Crystal & Space group & Theory & Remark & Result \\
\hline
FeCo4Pd & No. 156 & AM05 & - & net moment 1.6 μB per atom \\
CsKNb2O6 & R3m & PBEsol & without LO-TO splitting & top optical phonon 842 cm⁻¹ \\